Task: estimate the DFT (PBE) result for monoclinic C₃NbTaV (C2/m, no. 12) (C2/m order with 56% unlike pairs) (remark: doubtful: it includes the strain energy of another functional's geometry).
Answer: ΔE relative to the C2/m ordered structure (67% unlike pairs) 0.344 meV per atom